DFT results

When tetragonal Cs₂PbCl₂At₂ [I4/mmm] is calculated with DFT-r2SCAN, the unit-cell parameter a is 5.732 Å, the lattice constant c is 19.48 Å, the density is 5.001 g/cm³, the avg. NN distance rNN is 3.246 Å, the shortest Cs–X distance (X in the first shell) is 3.773 Å and the maximum first-shell bond length around cesium is 4.138 Å. When VRh [P2/m] (+1% biaxial strain in the (001) plane) is calculated with DFT-HSE06, the theoretical band-gap energy is 0.00 eV. We ran AM05 on tetragonal TiAu [P4/mmm] and found that its in-plane ρλ product is 4.886 10⁻¹⁶ Ω m² and its ρ × λ parallel to the c axis is 7.691 10⁻¹⁶ Ω m². When rhombohedral In₃GaSe₃S [R3m] is calculated with r²SCAN+D3(BJ), the V/N is 27.5 Å^3/atom.